Computed values

* gas-phase reaction VEt4 + H2O → VEt3(OH) + C2H6: CCSD(T)//PBE0-D3(BJ) (remark: not checked against measurements) reaction enthalpy at 298 K -156.0 kJ/mol
* low-cristobalite SiO2(101) surface with 4.9 F per 100 Å², etch step (*O)3SiF + CH3F(g) → (*O)2SiF2 + *OCH3 (CH3F breaking the Si-O back bond), 1.63 nm² cell: HSE06-D3(BJ)//r²SCAN+rVV10 theoretical gap of the thin slab with its surface states (before the step) 8.23 eV, highest occupied level of the slab (before the step, relative to vacuum) -10.3 eV, lowest unoccupied level of the slab (before the step, relative to vacuum) -2.07 eV, theoretical gap of the thin slab with its surface states (at the transition state) 4.35 eV, theoretical gap of the thin slab with its surface states (with the products adsorbed) 7.50 eV
* step MoO2Br2* + H* → MoO2Br* + HBr* on the Si-terminated (112) facet of the tetragonal phase of MoSi2: rev-vdW-DF2 (remark: this method missed its lab check) activation barrier from the separately adsorbed reactants 1.26 eV
* C segregated to the Rh(111)/Ru(0001) coherent interface, one solute atom per 0.75 nm², matched at 1:1 surface cells, rotated by 0°, Ru strained by -0.6% and -0.6%: GGA-PBEsol (remark: not checked against measurements; an idealized interface, with no sites tried inside the Ru) segregation energy from an interstitial site in bulk Rh (negative if bound) (most stable site) -0.07 eV